First-principles data

cyclo[C(CHC)CHCHCHCH]_ad → CHCHCHCHCCHC_ad on the (10-11) surface of Ru by harmonic transition-state theory on rev-vdW-DF2 (remark: this method missed its lab check on barriers) => log10 of the forward rate constant in s⁻¹ at 200 °C 5.0, log10 of the forward rate constant in s⁻¹ at 300 °C 6.3, log10 of the forward rate constant in s⁻¹ at 400 °C 7.3, decadic logarithm of the backward rate coefficient in s⁻¹ at 300 °C 7.0
BH(a) → B(a) + H(a) on the Mo(110) surface predosed with chlorine to a coverage of 8.9 atoms/nm², A = 1.12 nm² by harmonic transition-state theory on r2SCAN+rVV10//rev-vdW-DF2 (remark: the same calculation in rev-vdW-DF2 missed its lab check on clean surfaces' barriers; the barrier may be too high, as the path starts above the reactants' lowest state; the layer rearranges into a higher form than its reference, and a lower one may exist) => log10 of the forward rate constant in s⁻¹ at 200 °C 2.4, log10 of the forward rate constant in s⁻¹ at 300 °C 4.3, log10 of the forward rate constant in s⁻¹ at 400 °C 5.5